Sc3MgZn8 [P3m1]; r2SCAN; theoretical electronic band gap 0.00 eV
Ni6Pt5 [P1]; HSE06; theoretical electronic band gap 0.00 eV